{"compound": "ScAlV2O6", "space_group": "P1", "method": "hybrid DFT (HSE06)", "calculated band gap [eV]": 2.61}
{"compound": "BaSi4O9", "space_group": "P-6c2", "method": "hybrid DFT (HSE06)", "calculated band gap [eV]": 6.19}
{"compound": "C28H18Br4CoF2N2O2", "space_group": "C2, #5", "method": "r2SCAN+rVV10", "calculated band gap [eV]": 1.58}
{"compound": "Sr2InNbO6", "space_group": "C2/m, #12", "method": "hybrid DFT (HSE06)", "calculated band gap [eV]": 5.17}
{"compound": "C3H9N9O2", "space_group": "P21", "method": "hybrid DFT (HSE06)", "calculated band gap [eV]": 4.45}
{"compound": "KLuFeO3", "space_group": "Cmcm, #63", "method": "hybrid DFT (HSE06)", "calculated band gap [eV]": 2.59}
{"compound": "MnSb2N4H8S4", "space_group": "C2/c, #15", "method": "hybrid DFT (HSE06)", "calculated band gap [eV]": 1.99}
{"compound": "K3H2Cl", "space_group": "P-3m1, #164", "method": "r2SCAN+rVV10", "calculated band gap [eV]": 4.17}